Simulation summary

| compound | symmetry | method | result |
|---|---|---|---|
| RbIF2 | P63/mmc | PBEsol | second-order elastic constant C44 -2.06 GPa |
| InAgCl₄ | I4̄, tetragonal | PET-MAD-S 1.6+D3(BJ) (machine-learned potential) | second-order elastic constant C44 5.10 GPa; Hill-averaged Poisson ratio 0.372; longitudinal wave velocity of the polycrystalline aggregate 2.174 km s⁻¹; transverse acoustic velocity vT in polycrystalline form 0.981 km s⁻¹; ΘD (elastic) 107.7 K |